Simulation summary

| Formula | Symmetry | Case | Functional | Remark | Result |
|---|---|---|---|---|---|
| molecularly adsorbed ethylbenzene layer on ruthenium (10-15) | - | 1.69 nm² cell, PhEt: ethylbenzene | RPBE//rev-vdW-DF2 | not checked against measurements; at best metastable in rev-vdW-DF2; a forced packing, past saturation | mean adsorption energy per adsorbate at 3.0 per nm² (negative values mean binding) 0.47 eV |
| Si(001)-(2×1) surface terminated with hydrogen except at the reaction site | - | band of the rock of SiH3 bonded to Ge (2 modes per cell) at the reacting site after the step SiH4(g) → SiH3* + H* (at the two atoms of one dimer (bare Ge and bare Ge)), 2.4 nm² cell | rev-vdW-DF2 | the product may have lower forms | ω_harm (intensity-weighted mean) 487 cm⁻¹ |
| non-crystalline InGaZnO4 formed by cooling at 3 kelvin per picosecond | - | O atom (bonded to 1 In, 1 Ga and 1 Zn at 1.83 to 2.08 Å), defect-free, quenched sample 7 | HSE06 on r2SCAN geometries | such values missed their lab check; a learned potential made the glass | electric quadrupole coupling constant C_Q of the O-17 nucleus 6.01 MHz |
| non-crystalline SiO2 with 4.1 surface OH groups per square nanometer | - | reaction O-H* + RuO4 → O-RuO3(OH)* at a full inhibitor layer of CF3COOH (bound by CF3COOH + OH* → C2O2F3* + H2O; 3.4 per nm²), 1.45 nm² cell | rev-vdW-DF2//r2SCAN+rVV10 | not checked against measurements; one patch of a glass that a learned potential made; the slab has a lower form | ETS − E(separated reactants) 1.57 eV; activation barrier from the adsorbed state 1.89 eV; transition-state energy difference between the inhibited and uninhibited surfaces (inhibited − uninhibited, each at its best site) 0.86 eV; final-state energy with products adsorbed, relative to reactants at infinite separation 1.52 eV |
| OH adsorbed on Mo(110) precovered with 2.3 (Cp) per nm² | - | 1.75 nm² cell | RPBE//rev-vdW-DF2 | the same calculation in rev-vdW-DF2 missed its lab check on clean surfaces | formation energy referenced to gas-phase H2O and H2 -0.60 eV |
| Si0.75Ge0.25(110)/SiO2 heterostructure with the Si0.75Ge0.25 epitaxially strained to Si | - | Ge atom (bonded to 3 Si at 2.42 to 2.69 Å and 1 Ge at 2.48 Å; 2.0 Å from the defect's centre; 6.2 Å into the Si0.75Ge0.25 from the interface) at a Si vacancy (charge -1; spin moment 1 μB; 4.5 Å into the Si0.75Ge0.25 from the interface) in a stack | HSE06 ΔSCF | atoms' shifts narrowly missed their lab check; one small model of the interface; the mean of any spin-split line | Ge 2p core-level shift relative to the mean binding energy inside defect-free Si0.75Ge0.25 -0.21 eV |
| Y4PtGa12 | Im-3m | r2SCAN structure | HSE06 + Boltzmann transport with a constant relaxation time | the same calculation in r2SCAN missed its lab check on Hall coefficients for a constant mean free path | ordinary RH at 295 K (low-field limit, negative if electron-like) 5.25 ×10⁻¹⁰ m³/C |
| m-HfO2 | - | F replacing O complexed with N replacing O, charge -1, spin 1/2, on the O site with 4 Hf at a mean 2.20 Å and the O site with 3 Hf at a mean 2.08 Å, about C1 symmetry, nucleus: O with 4 Hf at 2.12 to 2.29 Å, 2.13 Å from the atom with the most spin | HSE06 | - | ¹⁷O Fermi contact term -3.84 MHz; ¹⁷O anisotropic HFCC A_aniso (A∥ = A_iso + 2A_aniso) -7.00 MHz; quadrupolar coupling constant χ of oxygen-17 0.36 MHz; asymmetry parameter η 0.62; Voronoi spin population of the atom 0.089 electrons; p-projected spin magnetization within the atom's PAW sphere 0.021 electrons |
| defective WZ GaN ([V_cation] = 2.08% of cation sites, [V_N] = 2.08% of N sites, mutually compensating) | - | stress-free, Ga47N47 cell, lowest unconstrained path found for polarization reversal in 48 formula units | PBEsol | not checked against measurements | energy barrier for polarization reversal 97.1 meV per formula unit |